r²SCAN+SOC run on tetragonal RhPdBi4 [P4/mmm] finished: DOS near EF (about ±0.2 eV) = 0.463 states/eV per atom
DFT-PBEsol run on Mg2Zn2Al [P4/mbm] finished: DOS near EF (about ±0.2 eV) = 0.383 states/eV per atom